We ran r²SCAN on an O atom (neighbours Ga at 1.85 Å (which has 3 O), Zn at 2.01 Å (4 O), Zn at 2.04 Å (4 O), Zn at 2.12 Å (5 O); 3.21 Å from the defect) at an O vacancy (charge +1; the missing O was bonded to 2 In, 1 Ga and 1 Zn; nearest metals Ga at 1.7 Å, In at 2.4 Å, Zn at 2.6 Å, In at 2.8 Å and Zn at 3.2 Å) in amorphous InGaZnO4 (a-InGaZnO4) (remark: a learned potential made the glass; this form is never the stable one in HSE06) and found that its net s spin on the atom (in its PAW sphere) is 0.005 electrons and its net p spin on the atom (in its PAW sphere) is 0.044 electrons.